Calculated properties

Compound; Symmetry; Theory; Result
monoclinic InTeCl; P2_1/c, monoclinic; r²SCAN+rVV10; "d_NN(In–Cl) 2.41 Å; d_NN(In–Te) 2.78 Å"
orthorhombic Sr2TaN3; Cmc2_1, orthorhombic; DFT-r2SCAN; "d_NN(Ta–N) 1.93 Å; d_NN(Sr–N) 2.54 Å"
orthorhombic CuMn2O4; Imma, orthorhombic; r²SCAN+U; "d_NN(Mn–O) 1.93 Å; d_NN(Cu–O) 1.97 Å"
tetragonal Sc4ZrRh5; P4/mmm, tetragonal; DFT-r2SCAN; "d_NN(Sc–Rh) 2.77 Å; d_NN(Zr–Rh) 2.80 Å"
Nd3CuSnSe7; P63; r²SCAN+rVV10; "d_NN(Cu–Se) 2.36 Å; d_NN(Sn–Se) 2.49 Å; d_NN(Nd–Se) 2.91 Å"
monoclinic Cm5Ru2O12; C2/m, monoclinic; DFT-r2SCAN; "d_NN(Ru–O) 1.94 Å; minimum Cm–O interatomic distance 2.34 Å"
orthorhombic CaCu3Zn2; Cmcm, orthorhombic; DFT-r2SCAN; "nearest-neighbour Cu–Cu distance 2.46 Å; d_NN(Cu–Zn) 2.46 Å; d_NN(Ca–Cu) 3.01 Å"
triclinic Co2Ni2Pt7; P-1, triclinic; DFT-r2SCAN; "d_NN(Ni–Pt) 2.60 Å; d_NN(Co–Pt) 2.61 Å"
NaLiPr2Te4; P2/m; r²SCAN+rVV10; "d_NN(Li–Te) 3.14 Å; d_NN(Na–Te) 3.18 Å; d_NN(Pr–Te) 3.18 Å"
monoclinic Tl2Ce2MnSe6; C2/m, monoclinic; r²SCAN+rVV10; "d_NN(Mn–Se) 2.71 Å; d_NN(Ce–Se) 2.85 Å; d_NN(Tl–Se) 3.25 Å"
rhombohedral Fe3ZnN; R-3m, rhombohedral; DFT-r2SCAN; "d_NN(Fe–N) 1.91 Å; d_NN(Fe–Zn) 2.64 Å"
trigonal La2AgGa3; P3m1, trigonal; DFT-r2SCAN; "d_NN(Ag–Ga) 2.67 Å; nearest-neighbour Ga–Ga distance 2.74 Å; d_NN(La–Ga) 3.14 Å"
CsK2I3; Immm; r²SCAN+rVV10; "d_NN(K–I) 3.48 Å; d_NN(Cs–I) 3.66 Å"
monoclinic MgMn2O4; Cm, monoclinic; r²SCAN+U; "d_NN(Mn–O) 1.89 Å; d_NN(Mg–O) 1.96 Å"
monoclinic Zn2Ga3; C2/m, monoclinic; DFT-r2SCAN; "nearest-neighbour Ga–Ga distance 2.65 Å; nearest-neighbour Zn–Zn distance 2.65 Å"
Rb2InBiH; P21/m; r²SCAN+rVV10; "d_NN(In–H) 1.91 Å; d_NN(Rb–H) 2.70 Å; d_NN(In–Bi) 3.05 Å"
BaAgSi; Immm; DFT-r2SCAN; "nearest-neighbour Si–Si distance 2.33 Å; d_NN(Ag–Si) 2.56 Å; d_NN(Ba–Ag) 3.47 Å"
ScW6Mo5; Immm; DFT-r2SCAN; "d_NN(W–Mo) 2.70 Å; d_NN(Sc–W) 2.78 Å"
triclinic C10H10Br4Cl2N2O2U; P-1, triclinic; r²SCAN+rVV10; d_NN(U–Br) 2.81 Å
monoclinic C12H8MnN2O4; C2/c, monoclinic; r²SCAN+rVV10; "d_NN(H–C) 1.08 Å; d_NN(C–O) 1.25 Å; d_NN(N–C) 1.34 Å; nearest-neighbour C–C distance 1.39 Å; d_NN(Mn–O) 2.11 Å"
Rb2PaNp3O12; P-1; r²SCAN+U; "d_NN(Np–O) 1.95 Å; d_NN(Pa–O) 2.11 Å; d_NN(Rb–O) 3.05 Å"
Mg14CoAlO16; Pmmm; r²SCAN+U; "d_NN(Al–O) 1.84 Å; d_NN(Mg–O) 2.00 Å; d_NN(Co–O) 2.10 Å"
tetragonal Zr2Ru5GeB2; P4/mbm, tetragonal; DFT-r2SCAN; "d_NN(Ru–B) 2.21 Å; d_NN(Ru–Ge) 2.60 Å; d_NN(Zr–B) 2.66 Å"
orthorhombic SmPdAl; Pnma, orthorhombic; DFT-r2SCAN; "d_NN(Pd–Al) 2.59 Å; d_NN(Sm–Pd) 2.86 Å"
orthorhombic MoZn3; Cmmm, orthorhombic; DFT-r2SCAN; "d_NN(Mo–Zn) 2.67 Å; nearest-neighbour Zn–Zn distance 2.67 Å"
tetragonal Er5Tl3; I4/mcm, tetragonal; DFT-r2SCAN; "nearest-neighbour Tl–Tl distance 3.04 Å; d_NN(Er–Tl) 3.08 Å"
hexagonal ZrPd3; P6_3/mmc, hexagonal; DFT-r2SCAN; "nearest-neighbour Pd–Pd distance 2.78 Å; d_NN(Zr–Pd) 2.82 Å"
hexagonal Nb4ZnGeC2; P-6m2, hexagonal; DFT-r2SCAN; "d_NN(Nb–C) 2.17 Å; d_NN(Nb–Ge) 2.71 Å; d_NN(Nb–Zn) 2.85 Å"
trigonal Hf3V8Mo; P3m1, trigonal; DFT-r2SCAN; "nearest-neighbour V–V distance 2.49 Å; d_NN(V–Mo) 2.87 Å; d_NN(Hf–V) 2.89 Å"
Na3Ca2US6; C2/m; DFT-r2SCAN; "d_NN(U–S) 2.63 Å; d_NN(Ca–S) 2.82 Å; d_NN(Na–S) 2.87 Å"
tetragonal Mo5Si3; I4/mcm; DFT-r2SCAN; "nearest-neighbour Mo–Mo distance 2.45 Å; nearest-neighbour Si–Si distance 2.45 Å; d_NN(Mo–Si) 2.53 Å"
MgGaMoO4; Imma; r²SCAN+U; "d_NN(Ga–O) 1.86 Å; d_NN(Mg–O) 2.08 Å; d_NN(Mo–O) 2.12 Å"